First-principles data

Crystal, System, Theory, Remark, Result
(CH3)3CNH2* dissociation into CH3C(CH2)(CH3)NH2* + H* on the Ir(111) surface at an acac coverage of 3.1 nm⁻², "1.61 nm² cell, acac: acetylacetonate", harmonic transition-state theory on optB88-vdW//rev-vdW-DF2, "the same calculation in rev-vdW-DF2 missed its lab check on clean surfaces' barriers; the layer has a lower arrangement that the search missed; the layer rearranges into a higher form than its reference, and a lower one may exist; the search may have missed a lower arrangement of the layer; any barrier to entering the layer is left out; may be too fast, as any rise to the separated fragments isn't counted", "log10(reaction probability per collision from the gas) at 300 °C, site blocking by the layer ignored -8.9"
reaction Rh(acac)(cod)* → Rh(cod)* + acac* on Rh(111) precovered with 7.6 O per nm², "1.57 nm² cell, acac: acetylacetonate, cod: 1,5-cyclooctadiene", harmonic transition-state theory on r²SCAN+rVV10//rev-vdW-DF2, "the same calculation in rev-vdW-DF2 missed its lab check on clean surfaces' barriers; the layer has a lower arrangement that the search missed; the layer rearranges into a higher form than its reference, and a lower one may exist; the search may have missed a lower arrangement of the layer; the slab's lower magnetic state isn't used; may be too fast, as any rise to the separated fragments isn't counted", "log10(reaction probability per collision from the gas) at 300 °C, site blocking by the layer ignored 0.0"
reaction Ru(dmbd)(CO)3* → Ru(CO)3* + dmbd* on Al-terminated RuAl(100) precovered with 1.9 CH3CH(CH2)CH3 per nm², "1.61 nm² cell, dmbd: 2,3-dimethylbutadiene", harmonic transition-state theory on r²SCAN+rVV10//rev-vdW-DF2, "the same calculation in rev-vdW-DF2 missed its lab check on clean surfaces' barriers; any barrier to entering the layer is left out; DFT didn't follow the whole path; may be too fast, as any rise to the separated fragments isn't counted", "log10(reaction probability per collision from the gas) at 300 °C, site blocking by the layer ignored 0.0"
reaction Ru(C2H5)Cp(CO)2* → Ru(CH3CH)Cp(CO)2* + H* on Ru(10-15) precovered with 8.9 O per nm², 1.69 nm² cell, harmonic transition-state theory on RPBE//rev-vdW-DF2, "the layer has a lower arrangement that the search missed; the layer rearranges into a higher form than its reference, and a lower one may exist; the search may have missed a lower arrangement of the layer; any barrier to entering the layer is left out; may be too fast, as any rise to the separated fragments isn't counted", "log10(reaction probability per collision from the gas) at 300 °C, site blocking by the layer ignored -14.5"
Si3H8* dissociation to SiH3SiH2SiH2* and H* on the Ni/Si-terminated NiSi(111) surface at a preadsorbed PF3 coverage of 2.6 nm⁻², 1.16 nm² cell, harmonic transition-state theory on r²SCAN+rVV10//rev-vdW-DF2, the same calculation in rev-vdW-DF2 missed its lab check on clean surfaces' barriers; any barrier to entering the layer is left out, "log10(reaction probability per collision from the gas) at 300 °C, site blocking by the layer ignored -1.4"
the reaction Mo((CH3)3CN)2Cl2* → Mo(CH3C(CH2)(CH3)N)((CH3)3CN)Cl2* + H* on Mo(110) precovered with 9.1 NH per nm², 1.75 nm² cell, harmonic transition-state theory on r²SCAN+rVV10//rev-vdW-DF2, "the same calculation in rev-vdW-DF2 missed its lab check on clean surfaces' barriers; the layer has a lower arrangement that the search missed; the layer rearranges into a higher form than its reference, and a lower one may exist; may be too fast, as any rise to the separated fragments isn't counted", "log10(reaction probability per collision from the gas) at 300 °C, site blocking by the layer ignored 0.0"
reaction SiH3CH3* → CH3* + SiH3* on Si-terminated CoSi2(111) precovered with 3.4 acac per nm², "1.49 nm² cell, acac: acetylacetonate", harmonic transition-state theory on r²SCAN+rVV10//rev-vdW-DF2, "the same calculation in rev-vdW-DF2 missed its lab check on clean surfaces' barriers; the layer has a lower arrangement that the search missed; the surface itself rearranges; the layer rearranges into a higher form than its reference, and a lower one may exist; the barrier may be too low, as DFT didn't follow the whole path", "log10(reaction probability per collision from the gas) at 300 °C, site blocking by the layer ignored -9.4"
F elimination from adsorbed PtF6 to adsorbed PtF5 on Si-terminated PtSi(011) (lattice axes b < a < c) carrying 2.5 H/nm², 1.58 nm² cell, harmonic transition-state theory on rev-vdW-DF2, "this method missed its lab check on clean surfaces' barriers; any barrier to entering the layer is left out; may be too fast, as any rise to the separated fragments isn't counted; further bonds break past the saddle", "log10(reaction probability per collision from the gas) at 300 °C, site blocking by the layer ignored 0.0"
"Al(C2H5)3* → Al(C2H5)2* + C2H5* on the (110) face of IrAl, Al/Ir-terminated, with 9.8 F nm⁻² preadsorbed", 1.02 nm² cell, harmonic transition-state theory on rev-vdW-DF2, "this method missed its lab check on clean surfaces' barriers; the layer has a lower arrangement that the search missed; the saddle has no imaginary mode on a rigid slab; the surface itself rearranges; the search may have missed a lower arrangement of the layer; may include a further rebuilding of the surface; any barrier to entering the layer is left out; may be too fast, as any rise to the separated fragments isn't counted", "log10(reaction probability per collision from the gas) at 300 °C, site blocking by the layer ignored 0.0"
"SiH2Cl2* → SiHCl2* + H* on I-precovered, Si-terminated NbSi2(10-12) (5.2 I/nm²)", 1.53 nm² cell, harmonic transition-state theory on r²SCAN+rVV10//rev-vdW-DF2, "the same calculation in rev-vdW-DF2 missed its lab check on clean surfaces' barriers; the layer rearranges into a higher form than its reference, and a lower one may exist; the barrier may be far too high, as the top wasn't joined to the reactant; any barrier to entering the layer is left out; no saddle, as the path falls straight to the products", "log10(reaction probability per collision from the gas) at 300 °C, site blocking by the layer ignored -3.5"
reaction SiH2I2* → SiH2I* + I* on Ru/Si-terminated CsCl-type RuSi(110) precovered with 12.3 O per nm², 0.97 nm² cell, harmonic transition-state theory on optB88-vdW//rev-vdW-DF2, the same calculation in rev-vdW-DF2 missed its lab check on clean surfaces' barriers; the layer has a lower arrangement that the search missed; the surface itself rearranges; counts from the reactant's rearranged layer; the search may have missed a lower arrangement of the layer; may include a further rebuilding of the surface, "log10(reaction probability per collision from the gas) at 300 °C, site blocking by the layer ignored -10.8"
the reaction NiCp(NO)* → Ni(NO)* + (Cp)* on Al/Ni-terminated NiAl(110) precovered with 10.7 H per nm², 0.94 nm² cell, harmonic transition-state theory on optB88-vdW//rev-vdW-DF2, "the same calculation in rev-vdW-DF2 missed its lab check on clean surfaces' barriers; the barrier may be too high, as the path starts above the reactants' lowest state; the saddle has no imaginary mode on a rigid slab; the layer rearranges into a higher form than its reference, and a lower one may exist; may be too fast, as any rise to the separated fragments isn't counted", "log10(reaction probability per collision from the gas) at 300 °C, site blocking by the layer ignored -15.4"
CoH(PF3)4* decomposition to Co(PF3)4* + H* over Co/Si-terminated CoSi(100) with 14.1 atoms/nm² of predeposited silicon, 1.56 nm² cell, harmonic transition-state theory on RPBE//rev-vdW-DF2, "the surface itself rearranges; may be too fast, as any rise to the separated fragments isn't counted", reactive sticking coefficient at 300 °C (log10) -10.5
reaction TiCpCl3* → Ti(cyclo[CCHCHCHCH])Cl3* + H* on Al-terminated γ-TiAl(110) precovered with 7.3 CH3 per nm², 1.37 nm² cell, harmonic transition-state theory on r²SCAN+rVV10//rev-vdW-DF2, "the same calculation in rev-vdW-DF2 missed its lab check on clean surfaces' barriers; the barrier may be too high, as the path starts above the reactants' lowest state; the surface itself rearranges; counts from the reactant's rearranged layer; the top may be too high, as its layer is in a higher form than the reactant's; a lower path, on which other bonds change too, may exist; the slab's lower magnetic state isn't used; may be too fast, as any rise to the separated fragments isn't counted", "log10(reaction probability per collision from the gas) at 300 °C, site blocking by the layer ignored -18.5"
SiH2Cl2* → SiHCl2* + H* on the Ni-terminated δ-Ni2Si(100) surface (b < a < c setting) with 5.7 Cl/nm² preadsorbed, 1.05 nm² cell, harmonic transition-state theory on r²SCAN+rVV10//rev-vdW-DF2, the same calculation in rev-vdW-DF2 missed its lab check on clean surfaces' barriers, "log10(reaction probability per collision from the gas) at 300 °C, site blocking by the layer ignored 0.0"